Simulation summary

crystal	system	method	remark	result
[Si(C9H6NO)(OH)3](aq)	trigonal bipyramidal, singlet, ligand bound by 1 phenolic O and 1 ring N; ligand, in any protonation state: 8-hydroxyquinolinate	ωB97M-V/SMD//B3LYP-D4 with no outer waters	-	HOMO energy -8.469 eV; LUMO energy (may be a diffuse state) -0.131 eV; continuum solvation energy -64.4 kJ/mol; dipole moment 6.18 D
N dopant at the O site of amorphous In-Zn-O with cation ratio In:Zn = 1:3	on the O site with neighbors In (2.08 Å), In (2.11 Å), Zn (2.15 Å) and In (2.35 Å) in the pristine host	HISS	a learned potential made the glass; not checked against measurements, and a related check on crystals missed; one site in one model	transition level below conduction band (+1/-1) 0.34 eV; transition level above valence band (+1/-1) 2.68 eV
amorphous form of InGaZnO4	Zn atom (bonded to 4 O; 3.94 Å from the defect) at an O vacancy holding one H (charge +1; as H on metal; the missing O was bonded to 1 In and 3 Zn; nearest metals Zn at 1.8 Å, Zn at 2.0 Å, In at 2.2 Å, Zn at 2.6 Å and Ga at 3.3 Å)	r²SCAN	such values missed their lab check; a learned potential made the glass	quadrupole coupling C_Q of ⁶⁷Zn 25.0 MHz; field-gradient asymmetry η 0.85
Si32C16O48H32 model of organosilicate glass (SiCOH) in which one bridge in four is CH2	reaction Si-O + H2O → Si-OH + H-O of one molecule with one Si-O bond, for one representative 1.63 Å Si–O bond, attacked Si coordinated by 4 O, leaving O by 2 Si, Si–O–Si angle 144°	PBE0-D3(BJ) on r2SCAN+rVV10 geometries	not checked against measurements; the glass is a bond-switching model	energy of the molecule beside the bond before it reacts (relative to the free gas and the empty glass) -0.40 eV
MeOH adsorbed on bare α-MoO3(010)	non-dissociative adsorption, θ = 0.77 nm⁻²	RPBE-D3//r2SCAN+rVV10	-	adsorption energy (negative if bound) -0.27 eV
rutile TiO2	hydrogen at an interstitial site, charge 0, spin 1/2, about C1 symmetry, nucleus: Ti with 6 O at 1.90 to 2.01 Å, 3.56 Å from the atom with the most spin	PBEsol on HSE06 geometries	hardly checked against measurements for such a metal; much of the isotropic part may be the PAW potential's error; the orbital term is left out, and may be large	isotropic ⁴⁷Ti hyperfine coupling a -1.39 MHz
α-cristobalite SiO2(101) with 4.9 single silanols per nm²	reaction O-Sn(NMe2)3* + O → O-Sn(NMe2)2(NMeCH2)* + OH (hydrogen abstraction by a radical; following O-H* + Sn(NMe2)4 → O-Sn(NMe2)3* + HNMe2; the grafted Sn is bonded to one O of the surface), 1.63 nm² cell	ωB97M-V//r2SCAN+rVV10	not checked against measurements; other bonds change too	reaction energy (from the separated reactants to the separated products) -0.77 eV
RuOF3(ads) → RuOF2(ads) + F(ads) on the Ru(0001) surface	-	harmonic transition-state theory on optB88-vdW//rev-vdW-DF2	the same calculation in rev-vdW-DF2 missed its lab check on barriers	log10 of the forward rate constant in s⁻¹ (200 °C) 8.7; log10 of the forward rate constant in s⁻¹ (300 °C) 9.4; log10 of the forward rate constant in s⁻¹ (400 °C) 9.8; log10 of the backward rate constant in s⁻¹ (300 °C, per site at unit coverages) 7.2
Al,Y-codoped polar orthorhombic (Pca2_1) Hf0.5Zr0.5O2 with Al on 3.12% and Y on 3.12% of the cation sites and compensating vacancies on 1.56% of the O sites	zero external stress, single Hf15Zr15AlYO63 SQS cell, lowest-lying free (unconstrained) switching path found, 32-f.u. cell	PBEsol	not checked against measurements	switching barrier 24.3 meV per formula unit
splitting of the Si(OH)F-Si bond by HF2⁻ at a (100)-type edge atom of a water-solvated ten-atom silicon cage with dangling bonds saturated by hydrogen	1 M etchant, 3 more waters treated explicitly, associative channel	PBE0-D3(BJ)/SMD//B3LYP-D4	this method missed its lab check	Gibbs energy barrier at 25 °C (largest rise from the reactants or any minimum reached first) 38.3 kJ/mol; log10 of the Eyring rate per bond in s⁻¹ (25 °C, 1 mol/L of etchant) 6.1
dissociation step *CCC → *C2 + *C on the Si-terminated (10-12) facet of TaSi2	-	rev-vdW-DF2	-	C-C distance in the transition state (breaking bond) 2.12 Å; magnitude of the transition state's imaginary frequency (rigid slab) 255 cm-1; net Bader charge on the adsorbate in the transition state -3.64 e; zero-point correction to the forward barrier -0.05 eV
gaseous InCl2(dmae)⁻	doublet, anion of: dichloro(2-dimethylaminoethoxo)indium	ωB97X-D3(BJ)	-	Hirshfeld charge on the In atom 0.32 e; least positive Hirshfeld charge on one Cl atom -0.45 e; most positive Hirshfeld charge on one Cl atom -0.42 e; Hirshfeld charge on the 2-dimethylaminoethoxo ligand -0.45 e; Hirshfeld spin population on the In atom 0.65; lowest Hirshfeld spin population on one Cl atom 0.10
Si DB with three C nearest neighbours near the interface of SiO2/4H-SiC, polar faces	0.8 Å into the 4H-SiC from interface 1, the Si face, (0001), of 4H-SiC against SiO2, total charge -1, reaction: Si-H + H in a bond of the channel → bare Si + H2	HSE06	one path at one site in one model; the bonds that change differ from those named; an end point may not be fully relaxed; the path dips below its end; the reactants have a lower arrangement; this method missed its lab check	reaction energy (final less initial state) -0.76 eV
cubic Sc2O3	sodium at an interstitial site, at the global minimum of its migration energy profile	HSE06	not checked against measurements	relaxation volume (charge +1, Fermi level at the valence band top) 7.3 Å³; relaxation volume (charge +1, Fermi level at the conduction band bottom) 8.6 Å³
wurtzite Al0.75Sc0.25N with Be on 12.5% of the cation sites and compensating vacancies on 4.17% of the N sites	σ = 0, monodomain, single SQS configuration, Al30Sc12Be6N46	HSE06	not checked against measurements; functionals disagree widely	piezoelectric constant e33 -0.20 C/m²
Ti-substituted Pca2₁ Hf0.5Zr0.5O2, 6.25% of cation sites	zero stress, single Hf15Zr15Ti2O64 SQS, homogeneous polarization switching via the tetragonal phase	r²SCAN	not checked against measurements	switching barrier 56.6 meV per formula unit; energy of the reversed state relative to the start, with the dopants left in place 2.6 meV per formula unit; spontaneous polarization (half the charge switched along c) 50.7 μC/cm²